r²SCAN+rVV10 predicts that polar orthorhombic (Pca21) ZrO2 with Pb on 9.38% of the cation sites and compensating vacancies on 4.69% of the O sites (stress-free, one quasi-random Zr29Pb3O61 cell) has a mean Pb charge state from Bader partitioning, positive for electron loss of 1.36 e, a mean Zr charge state from Bader partitioning, positive for electron loss of 2.67 e and a mean O charge state from Bader partitioning, positive for electron loss of -1.34 e. r²SCAN+rVV10 gives polar orthorhombic (Pca21) HfO2 with Pb on 6.25% of the cation sites and compensating vacancies on 3.12% of the O sites (stress-free, one quasi-random Hf30Pb2O62 cell) a mean Pb charge state from Bader partitioning, positive for electron loss of 1.36 e, a mean Hf charge state from Bader partitioning, positive for electron loss of 2.72 e and a mean O charge state from Bader partitioning, positive for electron loss of -1.36 e.